{"compound": "As2SSe3Sr", "space_group": "P1", "system": "P1-ordered, unlike-pair fraction 41%", "method": "PET-MAD-S 1.6 (machine-learned potential)", "energy relative to the P1 ordering with 54% unlike pairs [meV atom⁻¹]": 4.821}